Calculated properties

Crystal & Space group & Theory & Result \\
\hline
Sr2Sc2(B2O5)(BO3)2 (01-1) & P-1 & r2SCAN & E_surf 0.7 J m⁻² \\
Mg2Al2S5 & P-3m1 & r²SCAN+rVV10 & E_f -1.4 eV atom⁻¹ \\
LiCu2O2 & Pnma & r²SCAN+rVV10 & crystallographic density Dx 5.59 g/cm3; energy above the lowest-energy combination of other phases -25 meV per atom; cohesive energy 4.24 eV atom⁻¹ \\
As2TeSe2 (100) & C2/m & r2SCAN & valence band maximum below the vacuum level 5.1 eV \\